Computed values

According to DFT (r2SCAN), Hf2ZnN (Cmcm) has a ΔHf of -1.09 eV atom⁻¹.